DFT results

With PBEsol, we obtain for ZnIr4Co (No. 123) (remark: without LO-TO splitting) a highest zone-center phonon frequency of 251 cm-1.

Calculations on NiSr3O4 (No. 167) with rigid-ion Morse (force field) (remark: without LO-TO splitting) yield a highest zone-center phonon frequency of 657 cm-1.

Calculations on Au7Nb (No. 225) with PET-OMat-S (machine-learned potential) (remark: without LO-TO splitting) yield a highest zone-center phonon frequency of 153 cm-1.

With r2SCAN+D3(BJ), we obtain for C9H8BrNO (No. 2) (remark: without LO-TO splitting) a highest zone-center phonon frequency of 3220 cm-1.

With PET-OMat-S (machine-learned potential), we obtain for Cu2LuGeP (No. 107) (remark: without LO-TO splitting) a highest zone-center phonon frequency of 346 cm-1.

Calculations on Co2IrSc (No. 123) with MACE-MPA-0 (machine-learned potential) (remark: without LO-TO splitting) yield a highest zone-center phonon frequency of 254 cm-1.

With HSE06, we obtain for SnNiCu2 (No. 123) (-4.5% uniaxial deformation along [110], cell otherwise fixed) (remark: without LO-TO splitting) a highest zone-center phonon frequency of 267 cm-1.

With HSE06, we obtain for Ni3Ca2 (No. 164) (remark: without LO-TO splitting) a highest zone-center phonon frequency of 283 cm-1.

Calculations on HfZn2SiO6 (No. 146) with HISS (remark: without LO-TO splitting) yield a highest zone-center phonon frequency of 841 cm-1.

Calculations on Fe4SnC2Se (P-6m2) with SevenNet-0 (machine-learned potential) (remark: without LO-TO splitting) yield a highest zone-center phonon frequency of 477 cm-1.

With rVV10, we obtain for C3H5ClN2Se (No. 14) (remark: without LO-TO splitting) a highest zone-center phonon frequency of 3212 cm-1.

With PBEsol, we obtain for NiPtFe6 (No. 225) (remark: without LO-TO splitting) a highest zone-center phonon frequency of 326 cm-1.